Computed values

[r2SCAN+rVV10] AgOF2 (C2): bulk modulus B = 17 GPa
[DFT (r2SCAN)] Cr3Sn2Se8 (C2/m): bulk modulus B = 42 GPa